Simulation summary

## In3 Ir1 K1 (Pm-3m, #221)
r²SCAN results
electric field gradient Vzz at K: 0.00 ×10²¹ V/m²
electric field gradient Vzz at Ir: 0.00 ×10²¹ V/m²
electric field gradient Vzz at In: -39.2 ×10²¹ V/m²
EFG asymmetry parameter η at the In site: 0.00
absolute value of the nuclear quadrupole coupling constant of indium: 731 MHz
highest zero-field quadrupole resonance frequency of the In nuclei: 122 MHz